formula  system  method  remark  highest Γ-point phonon frequency [1/cm]
orthorhombic lanthanum scandate  +4.5% [100] uniaxial strain  MACE-MPA-0 (machine-learned potential)  without LO-TO splitting  606